Calculated properties

[DFT-r2SCAN] Al5Pt2Ti in P2/m: average distance from the Pt site to its 12 nearest neighbors = 2.773 Å
[DFT-PBEsol] PtNi3Co4 in P2/m: average distance from the Pt site to its 12 nearest neighbors = 2.539 Å
[DFT-r2SCAN] Pt7Cr3 in C2/m: average distance from the Pt site to its 12 nearest neighbors = 2.759 Å
[DFT-r2SCAN] Al5Pt3 in C2/m: average distance from the Pt site to its 12 nearest neighbors = 2.746 Å
[DFT-PBEsol] RhCoNi2Pt2 in Cm: average distance from the Pt site to its 12 nearest neighbors = 2.660 Å
[DFT-PBEsol] Pt3Co7Fe2 in Cm: average distance from the Pt site to its 12 nearest neighbors = 2.624 Å
[DFT-r2SCAN] Ni2Pt2Ge3Si in Pm: average distance from the Pt site to its 12 nearest neighbors = 2.823 Å
[DFT-r2SCAN] ZnPtCu3 in C2/c: average distance from the Pt site to its 12 nearest neighbors = 2.623 Å
[DFT-PBEsol] AlCu4Pt2 in C2/m: average distance from the Pt site to its 12 nearest neighbors = 2.669 Å
[DFT-PBEsol] CoPtMo in P2_1/m: average distance from the Pt site to its 12 nearest neighbors = 2.675 Å
[DFT-r2SCAN] Au6PtCoMn in Cm: average distance from the Pt site to its 12 nearest neighbors = 2.829 Å